We ran r²SCAN on the strontium germanide Sr7Ge6 [Pnma] and found that its Sr 4d partial density of states at the Fermi level per eV per Sr atom is 0.29, its Ge 4s partial density of states at the Fermi level per eV per Ge atom is 0.006 and its Ge 4p partial density of states at the Fermi level per eV per Ge atom is 0.44.